crystal  case  theory  remark  isotropic ²⁹Si hyperfine coupling a [MHz]  axial ²⁹Si hyperfine coupling b (A∥ = a + 2b) [MHz]
diamond cubic Si  N at a substitutional site paired with Sn at a substitutional site (N_Si–Sn_Si), charge 0, spin 1/2, about C3v symmetry, nucleus: Si with 1 N at 1.87 Å and 3 Si at 2.36 to 2.43 Å, 3.61 Å from the atom with the most spin, mean of 3 alike  r2SCAN on HSE06 geometries  the isotropic part lacks core polarization  2.35  -1.88